Simulation summary

r²SCAN predicts that Cu2F15Pb2 in P321 has an enthalpy of formation of -1.7 eV atom⁻¹.
HSE predicts that AsCoS in Pmn2_1 has a calculated band-gap energy of 0.8 eV. Experiment gives AsCoS (cobaltite, Pca21) a band gap of 0.75 eV (298 K).